interstitial O in a metal/insulator/metal stack of amorphous Al2O3 between Mo(110) electrodes, with 6.2 more O per nm², 6.2 Å from the outermost electrode plane at interface 1, in a-Al2O3, 8.9×10¹³ cm⁻² by r²SCAN (remark: one site in one model) → charge state at the electrode's Fermi level -2 e, number of Bader electrons that the electrode gains from the defect -0.86, Bader charge of the O atom -1.72 e, length of the O atom's shortest bond, to Al 1.73 Å
reaction Al(acac)* → Al* + acac* on Al/Sc-terminated Al3Sc(111), acac: acetylacetonate by rev-vdW-DF2 (remark: this method missed its lab check; DFT didn't follow the whole path) → activation barrier from the adsorbed reactant 0.76 eV